DFT results

formula	system	functional	remark	result
amorphous In-Zn-O with In:Zn = 1:2	O atom (bonded to 2 In and 2 Zn; 2.72 Å from the defect) at an O vacancy with one H 3.9 Å away (charge -1; as H on metal; the missing O was bonded to 1 In and 3 Zn; the metals nearest to the vacant site are In at 1.7 Å, Zn at 1.8 Å, In at 2.4 Å, In at 2.5 Å and Zn at 3.2 Å)	DFT-r2SCAN	not checked against measurements; a learned potential made the glass; it may ionize in a larger cell; metals trap two of the electrons, and in HSE06 such forms are almost never as stable as charge +1; includes a lasting rearrangement of the glass; without the cell's charged background, about 0.2 eV higher per unit of positive charge; with the core hole its sign may differ	initial-state O 1s binding-energy shift (relative to its element's mean in the defect-free film) 0.37 eV; initial-state O 1s binding-energy shift (relative to the same atom without the defect) 0.43 eV
melt-quenched amorphous InGaZnO₄ (quench rate 3 K/ps)	O atom (bonded to 2 In, 1 Ga and 1 Zn; to 2 In and 1 Ga without the defect; 2.90 Å from the defect) at an O vacancy (charge 0; the missing O was bonded to 2 In and 2 Zn; nearest metals In at 1.9 Å, In at 1.9 Å, Zn at 2.2 Å, Zn at 2.3 Å and Ga at 3.4 Å)	DFT-r2SCAN	not checked against measurements; a learned potential made the glass; with the core hole its sign may differ	initial-state O 1s binding-energy shift (relative to its element's mean in the defect-free film) 0.10 eV; initial-state O 1s binding-energy shift (relative to the same atom without the defect) 0.32 eV
amorphous Ga-Zn-O with Ga:Zn = 1:5	O atom (bonded to 1 Ga and 2 Zn; 3.24 Å from the defect) at an O vacancy (charge +2; the missing O was bonded to 1 Ga and 2 Zn; nearest metals Zn at 2.0 Å, Zn at 2.7 Å, Ga at 2.7 Å, Zn at 2.8 Å and Zn at 3.0 Å)	DFT-r2SCAN	not checked against measurements; a learned potential made the glass; includes a lasting rearrangement of the glass; without the cell's charged background, about 0.2 eV higher per unit of positive charge; with the core hole its sign may differ	initial-state O 1s binding-energy shift (relative to its element's mean in the defect-free film) -0.32 eV; initial-state O 1s binding-energy shift (relative to the same atom without the defect) 0.05 eV
amorphous In-Zn-O with In:Zn = 1:3	O atom (bonded to 2 In and 2 Zn; 2.81 Å from the defect) at an O vacancy holding two H (charge 0; as two H on metals; the missing O was bonded to 3 In and 1 Zn; nearest metals In at 1.7 Å, Zn at 2.3 Å, In at 2.4 Å, In at 2.7 Å and In at 3.6 Å)	DFT-r2SCAN	not checked against measurements; a learned potential made the glass; with the core hole its sign may differ	initial-state O 1s binding-energy shift (relative to its element's mean in the defect-free film) 0.02 eV; initial-state O 1s binding-energy shift (relative to the same atom without the defect) -0.03 eV
amorphous Ga-Zn-O with Ga:Zn = 5:1	O atom (bonded to 3 Ga; 2.61 Å from the defect) (the higher in shift of 2 such) at an O vacancy holding two H (charge +2; as one H on metal and a hydroxyl; the missing O was bonded to 3 Ga; nearest metals Ga at 1.9 Å, Ga at 2.0 Å, Ga at 2.1 Å, Zn at 3.0 Å and Ga at 3.1 Å)	DFT-r2SCAN	not checked against measurements; a learned potential made the glass; without the cell's charged background, about 0.2 eV higher per unit of positive charge; with the core hole its sign may differ	initial-state O 1s binding-energy shift (relative to its element's mean in the defect-free film) 0.42 eV; initial-state O 1s binding-energy shift (relative to the same atom without the defect) 0.21 eV
amorphous InGaZnO_x (In/Ga/Zn molar ratio 2/1/2)	O atom (bonded to 3 In and 1 Zn; 3.31 Å from the defect) at interstitial H (charge -1; as H on metal; nearest metals Zn at 1.6 Å, In at 1.9 Å, Ga at 3.4 Å, Zn at 3.5 Å and Zn at 3.5 Å)	DFT-r2SCAN	not checked against measurements; a learned potential made the glass; usually not the lowest form at this charge; without the cell's charged background, about 0.2 eV higher per unit of positive charge; with the core hole its sign may differ	initial-state O 1s binding-energy shift (relative to its element's mean in the defect-free film) 0.26 eV; initial-state O 1s binding-energy shift (relative to the same atom without the defect) -0.15 eV
amorphous InGaZnO_x (In/Ga/Zn molar ratio 2/1/3)	O atom (of a hydroxyl; neighbours Zn at 1.99 Å (which has 4 O), Zn at 2.13 Å (4 O), Zn at 2.16 Å (5 O); H at 0.987 Å; 0.99 Å from the defect) at interstitial H (charge +1; as a hydroxyl; nearest metals Zn at 2.3 Å, Zn at 2.5 Å, Zn at 2.5 Å, Zn at 2.6 Å and Ga at 2.8 Å)	DFT-r2SCAN	not checked against measurements; a learned potential made the glass; without the cell's charged background, about 0.2 eV higher per unit of positive charge; with the core hole its sign may differ	initial-state O 1s binding-energy shift (relative to its element's mean in the defect-free film) 0.89 eV; initial-state O 1s binding-energy shift (relative to the same atom without the defect) 1.15 eV
amorphous In2O3	O atom (bonded to 3 In; 3.41 Å from the defect) at an O vacancy (charge +2; the missing O was bonded to 4 In; nearest metals In at 2.2 Å, In at 2.6 Å, In at 2.7 Å, In at 2.8 Å and In at 3.6 Å)	DFT-r2SCAN	not checked against measurements; a learned potential made the glass; includes a lasting rearrangement of the glass; without the cell's charged background, about 0.2 eV higher per unit of positive charge; with the core hole its sign may differ	initial-state O 1s binding-energy shift (relative to its element's mean in the defect-free film) -0.26 eV; initial-state O 1s binding-energy shift (relative to the same atom without the defect) -0.01 eV
amorphous In-Ga-Zn oxide (In:Ga:Zn = 10:1:1)	O atom (bonded to 3 In; 3.51 Å from the defect) at an O vacancy holding two H (charge 0; as two H on metals; the missing O was bonded to 2 In and 1 Ga; nearest metals In at 1.8 Å, In at 2.1 Å, Ga at 2.9 Å, In at 3.2 Å and In at 3.5 Å)	DFT-r2SCAN	not checked against measurements; a learned potential made the glass; with the core hole its sign may differ	initial-state O 1s binding-energy shift (relative to its element's mean in the defect-free film) -0.16 eV; initial-state O 1s binding-energy shift (relative to the same atom without the defect) -0.03 eV
amorphous In-Zn-O with In:Zn = 1:5	O atom (bonded to 1 In and 3 Zn; 3.28 Å from the defect) at an O vacancy holding one H (charge -1; as H on metal; the missing O was bonded to 1 In and 3 Zn; nearest metals Zn at 1.7 Å, Zn at 1.9 Å, In at 2.1 Å, Zn at 2.6 Å and Zn at 2.9 Å)	DFT-r2SCAN	not checked against measurements; a learned potential made the glass; it may ionize in a larger cell; metals trap two of the electrons, and in HSE06 such forms are almost never as stable as charge +1; without the cell's charged background, about 0.2 eV higher per unit of positive charge; with the core hole its sign may differ	initial-state O 1s binding-energy shift (relative to its element's mean in the defect-free film) -0.13 eV; initial-state O 1s binding-energy shift (relative to the same atom without the defect) -0.12 eV
amorphous Ga-Zn-O with Ga:Zn = 2:1	O atom (bonded to 2 Ga and 1 Zn; to 2 Ga without the defect; 3.09 Å from the defect) at an O vacancy holding one H (charge -1; as H on metal; the missing O was bonded to 3 Ga; nearest metals Ga at 1.5 Å, Ga at 2.0 Å, Zn at 2.7 Å, Ga at 2.8 Å and Zn at 3.4 Å)	DFT-r2SCAN	not checked against measurements; a learned potential made the glass; metals trap two of the electrons; without the cell's charged background, about 0.2 eV higher per unit of positive charge; with the core hole its sign may differ	initial-state O 1s binding-energy shift (relative to its element's mean in the defect-free film) -0.32 eV; initial-state O 1s binding-energy shift (relative to the same atom without the defect) 0.05 eV
amorphous InGaZnO_x (In/Ga/Zn molar ratio 1/1/2)	O atom (bonded to 1 In and 2 Ga; 2.80 Å from the defect) at an O vacancy (charge 0; the missing O was bonded to 1 Ga and 3 Zn; nearest metals Ga at 1.4 Å, Zn at 1.7 Å, Zn at 1.7 Å, Zn at 2.3 Å and Zn at 3.3 Å)	DFT-r2SCAN	not checked against measurements; a learned potential made the glass; with the core hole its sign may differ	initial-state O 1s binding-energy shift (relative to its element's mean in the defect-free film) 0.06 eV; initial-state O 1s binding-energy shift (relative to the same atom without the defect) -0.19 eV
amorphous Ga-Zn oxide (Ga:Zn = 1:1)	O atom (neighbours Ga at 1.90 Å (which has 4 O), Zn at 2.01 Å (4 O), Zn at 2.06 Å (4 O), Zn at 2.12 Å (4 O)), defect-free, quenched sample 8	DFT-r2SCAN	not checked against measurements; a learned potential made the glass	initial-state O 1s binding-energy shift (relative to its element's mean in the defect-free film) 0.39 eV
amorphous In-Ga-Zn oxide (In:Ga:Zn = 3:2:1)	O atom (bonded to 1 Ga and 3 Zn; 3.34 Å from the defect) at an O vacancy (charge +2; the missing O was bonded to 1 In and 2 Ga; nearest metals Ga at 1.7 Å, In at 2.3 Å, Ga at 2.9 Å, Ga at 3.0 Å and In at 3.5 Å)	DFT-r2SCAN	not checked against measurements; a learned potential made the glass; without the cell's charged background, about 0.2 eV higher per unit of positive charge; with the core hole its sign may differ	initial-state O 1s binding-energy shift (relative to its element's mean in the defect-free film) 0.19 eV; initial-state O 1s binding-energy shift (relative to the same atom without the defect) -0.11 eV
amorphous In-Ga-O with In:Ga = 1:1	O atom (neighbours Ga at 1.96 Å (which has 5 O), In at 2.15 Å (5 O), In at 2.21 Å (4 O), In at 2.31 Å (6 O); 2.65 Å from the defect) at an O vacancy holding one H (charge +1; as H on metal; the missing O was bonded to 2 In and 1 Ga; nearest metals Ga at 1.7 Å, In at 2.2 Å, In at 2.3 Å, In at 3.6 Å and In at 3.7 Å)	DFT-r2SCAN	not checked against measurements; a learned potential made the glass; without the cell's charged background, about 0.2 eV higher per unit of positive charge; with the core hole its sign may differ	initial-state O 1s binding-energy shift (relative to its element's mean in the defect-free film) 1.21 eV; initial-state O 1s binding-energy shift (relative to the same atom without the defect) 0.65 eV
amorphous In-Ga-Zn oxide (In:Ga:Zn = 1:4:1)	O atom (bonded to 3 Ga; 2.91 Å from the defect) at an O vacancy holding one H (charge +1; as H on metal; the missing O was bonded to 1 In, 2 Ga and 1 Zn; nearest metals Ga at 1.8 Å, Zn at 2.1 Å, Ga at 2.3 Å, In at 2.4 Å and Ga at 3.5 Å)	DFT-r2SCAN	not checked against measurements; a learned potential made the glass; without the cell's charged background, about 0.2 eV higher per unit of positive charge; with the core hole its sign may differ	initial-state O 1s binding-energy shift (relative to its element's mean in the defect-free film) 0.00 eV; initial-state O 1s binding-energy shift (relative to the same atom without the defect) 0.03 eV
amorphous In-Ga-O with In:Ga = 2:1	O atom (bonded to 3 In and 1 Ga; 3.76 Å from the defect) at an O vacancy (charge 0; the missing O was bonded to 4 In; nearest metals In at 1.6 Å, In at 2.2 Å, In at 2.2 Å, In at 2.6 Å and In at 3.6 Å)	DFT-r2SCAN	not checked against measurements; a learned potential made the glass; with the core hole its sign may differ	initial-state O 1s binding-energy shift (relative to its element's mean in the defect-free film) -0.06 eV; initial-state O 1s binding-energy shift (relative to the same atom without the defect) -0.42 eV
amorphous InGaZnO_x (In/Ga/Zn molar ratio 1/3/2)	O atom (bonded to 2 Ga and 2 Zn; to 2 Ga and 1 Zn without the defect; 3.92 Å from the defect) at an O vacancy holding two H (charge +2; as one H on metal and a hydroxyl; the missing O was bonded to 2 Ga and 2 Zn; nearest metals Zn at 1.5 Å, Ga at 1.9 Å, Zn at 2.2 Å, Ga at 2.3 Å and Ga at 3.3 Å)	DFT-r2SCAN	not checked against measurements; a learned potential made the glass; without the cell's charged background, about 0.2 eV higher per unit of positive charge; with the core hole its sign may differ	initial-state O 1s binding-energy shift (relative to its element's mean in the defect-free film) 0.45 eV; initial-state O 1s binding-energy shift (relative to the same atom without the defect) 0.70 eV
amorphous In-Ga-O with In:Ga = 1:2	O atom (of a hydroxyl; neighbours Ga at 1.91 Å (which has 4 O), In at 2.29 Å (6 O), In at 2.33 Å (6 O); H at 0.991 Å; 0.99 Å from the defect) at interstitial H (charge +1; as a hydroxyl; nearest metals Ga at 2.4 Å, Ga at 2.5 Å, In at 2.5 Å, Ga at 2.6 Å and In at 2.8 Å)	DFT-r2SCAN	not checked against measurements; a learned potential made the glass; without the cell's charged background, about 0.2 eV higher per unit of positive charge; with the core hole its sign may differ	initial-state O 1s binding-energy shift (relative to its element's mean in the defect-free film) 1.24 eV; initial-state O 1s binding-energy shift (relative to the same atom without the defect) 1.85 eV
amorphous In-Ga-O with In:Ga = 3:1	O atom (bonded to 2 In and 1 Ga; to 1 In and 2 Ga without the defect; 2.52 Å from the defect) at interstitial H (charge -1; as H on metal; nearest metals Ga at 1.6 Å, In at 2.3 Å, In at 3.0 Å, Ga at 3.4 Å and In at 3.5 Å)	DFT-r2SCAN	not checked against measurements; a learned potential made the glass; usually not the lowest form at this charge; includes a lasting rearrangement of the glass; without the cell's charged background, about 0.2 eV higher per unit of positive charge; with the core hole its sign may differ	initial-state O 1s binding-energy shift (relative to its element's mean in the defect-free film) -0.25 eV; initial-state O 1s binding-energy shift (relative to the same atom without the defect) -0.39 eV
amorphous Ga₂O₃	O atom (bonded to 3 Ga; 3.41 Å from the defect) at interstitial H (charge -1; as a hydroxyl; nearest metals Ga at 2.5 Å, Ga at 2.6 Å, Ga at 3.1 Å, Ga at 3.1 Å and Ga at 3.2 Å)	DFT-r2SCAN	not checked against measurements; a learned potential made the glass; metals trap two of the electrons; includes a lasting rearrangement of the glass; without the cell's charged background, about 0.2 eV higher per unit of positive charge; with the core hole its sign may differ	initial-state O 1s binding-energy shift (relative to its element's mean in the defect-free film) 0.09 eV; initial-state O 1s binding-energy shift (relative to the same atom without the defect) -0.28 eV
amorphous In-Zn-O with In:Zn = 2:1	O atom (neighbours In at 2.04 Å (which has 5 O), In at 2.10 Å (5 O), In at 2.20 Å (5 O); 2.56 Å from the defect) at an O vacancy holding one H (charge +1; as H on metal; the missing O was bonded to 3 In and 1 Zn; nearest metals In at 2.3 Å, In at 2.4 Å, In at 2.4 Å, Zn at 2.7 Å and In at 2.9 Å)	DFT-r2SCAN	not checked against measurements; a learned potential made the glass; the structure isn't a minimum in HSE06; includes a lasting rearrangement of the glass; without the cell's charged background, about 0.2 eV higher per unit of positive charge; with the core hole its sign may differ	initial-state O 1s binding-energy shift (relative to its element's mean in the defect-free film) -0.31 eV; initial-state O 1s binding-energy shift (relative to the same atom without the defect) -0.84 eV
amorphous InGaZnO_x (In/Ga/Zn molar ratio 5/1/6)	O atom (bonded to 1 Ga and 2 Zn; 3.09 Å from the defect) at an O vacancy holding one H (charge -1; as H on metal; the missing O was bonded to 3 In and 1 Ga; nearest metals In at 2.2 Å, In at 2.6 Å, Ga at 2.7 Å, In at 2.8 Å and In at 3.3 Å)	DFT-r2SCAN	not checked against measurements; a learned potential made the glass; it may ionize in a larger cell; metals trap two of the electrons, and in HSE06 such forms are almost never as stable as charge +1; without the cell's charged background, about 0.2 eV higher per unit of positive charge; with the core hole its sign may differ	initial-state O 1s binding-energy shift (relative to its element's mean in the defect-free film) -0.30 eV; initial-state O 1s binding-energy shift (relative to the same atom without the defect) -0.31 eV
amorphous InGaZnO_x (In/Ga/Zn molar ratio 2/3/1)	O atom (bonded to 2 Ga; 3.46 Å from the defect) at interstitial H (charge -1; as a hydroxyl; nearest metals Ga at 2.3 Å, Zn at 2.5 Å, In at 2.6 Å, Ga at 3.1 Å and In at 3.1 Å)	DFT-r2SCAN	not checked against measurements; a learned potential made the glass; metals trap two of the electrons, and in HSE06 such forms are almost never as stable as charge +1; includes a lasting rearrangement of the glass; without the cell's charged background, about 0.2 eV higher per unit of positive charge; with the core hole its sign may differ	initial-state O 1s binding-energy shift (relative to its element's mean in the defect-free film) -0.62 eV; initial-state O 1s binding-energy shift (relative to the same atom without the defect) -0.26 eV